Calculated properties

Calculations on BaAgF₄ (space group I4/mcm, #140) with r²SCAN yield a specific heat at constant volume at 298 K of 0.422 kJ/(kg K).